DFT results

gas-phase dissociative ionization e⁻ + ScCl2(NEtMe) → ScCl(NEtMe)⁺ + Cl + 2 e⁻
functional: r²SCAN-D4//ωB97X-D3(BJ)
remark: not checked against measurements
thermochemical reaction threshold ΔE(0 K): 11.02 eV

wurtzite AlN with La on 25% of the cation sites, with the dopants filling whole columns along c, stress-free, Al36La12N48 cell, uniform polarization reversal through the layered hexagonal structure
functional: DFT (PBEsol)
remark: not checked against measurements
energy barrier to polarisation reversal, ΔEb: 301.4 meV per formula unit
energy of the switched state relative to the initial state, with the dopant sites unchanged: -0.1 meV per formula unit
spontaneous polarization Ps (half the switched charge along c): 114.0 μC/cm²

AlIn3As4 (P-43m), substitutional tin on the indium site (SnIn), chemically ordered alloy
functional: r²SCAN+rVV10 with HSE06 band edges + a hydrogenic model with r²SCAN's band mass
remark: spin-orbit coupling matters here, and is left out; this method missed its lab check
donor level (0/+) above Ev: 1.03 eV
donor ionization energy (0/+): 0.00 eV

low-density amorphous InGaZnO4 (4.75 g/cm³), O atom (bonded to 2 In and 1 Ga; 3.37 Å from the defect) at an O vacancy holding one H (charge -1; as H on metal; the missing O was bonded to 2 In and 1 Zn; nearest metals In at 1.4 Å, In at 2.4 Å, Zn at 2.6 Å, Ga at 3.1 Å and In at 3.7 Å)
functional: DFT (r2SCAN)
remark: such values missed their lab check; a learned potential made the glass; metals trap two of the electrons, and in HSE06 such forms are almost never as stable as charge +1
oxygen-17 quadrupolar coupling C_Q: 5.01 MHz
EFG asymmetry parameter η: 0.60

Rh(CO)* → Rh* + CO* on the Rh(211) surface
functional: harmonic transition-state theory on optB88-vdW//rev-vdW-DF2
remark: the same calculation in rev-vdW-DF2 missed its lab check on barriers
log10 of the forward rate constant in s⁻¹ at 200 °C: 10.9
log10 of the forward rate constant in s⁻¹ at 300 °C: 11.3
log10 of the forward rate constant in s⁻¹ at 400 °C: 11.5
log10(k_rev/s⁻¹) at 300 °C, per site at unit coverages: 10.5

4H-SiC (P63mc), substitutional nitrogen on the carbon site neighboring a missing silicon atom (NC–VSi), 4H polytype, charge -3, on the Si site with 4 C at 1.88 to 1.89 Å and the C site with 4 Si at 1.88 to 1.90 Å, atom: Si with 1 N at 1.76 Å and 3 C at 1.88 to 1.90 Å, 1.8 Å from the defect
functional: PBEsol ΔSCF on r²SCAN geometries
remark: such values missed their lab check; the frozen core may make Si's shifts 10 to 20% too large
Si 2p core-level shift relative to the same site in the perfect crystal: -0.68 eV
Si 2p core-level binding energy shift relative to the average over Si sites in the perfect crystal: -0.66 eV

gaseous ZrCl2(NEtMe), name: dichloro(ethylmethylamido)zirconium
functional: binary-encounter-Bethe (BEB) theory on Hartree-Fock orbitals with an ωB97M-V threshold
remark: not checked against measurements; Hartree-Fock's electronic state may differ from DFT's
total electron-impact ionization cross section at 50 eV: 19.3 Å²
total electron-impact ionization cross section at 70 eV: 20.4 Å²
total electron-impact ionization cross section at 100 eV: 19.8 Å²
total electron-impact ionization cross section at 200 eV: 15.6 Å²
total electron-impact ionization cross section at 500 eV: 9.09 Å²
total electron-impact ionization cross section at 1000 eV: 5.49 Å²

m-HfO2 (-111) slab in vacuum (P21/c, 6 cation layers), Hf-site Sc doping at mid-thickness, 2 Sc and 1 vacant O site per 44 Å² of film, uncapped
functional: one-shot HSE06 on r²SCAN+rVV10 orbitals and geometries
remark: not checked against measurements; the k-mesh can miss a band edge
ionisation energy on the higher-vacuum-level side: 7.60 eV
ionization potential (IP) at the face with the lower vacuum level: 7.47 eV
electron affinity Eea of the termination with the higher vacuum energy: 2.75 eV
EA (lower-vacuum-level face): 2.62 eV
calculated band gap (counting any surface states): 4.85 eV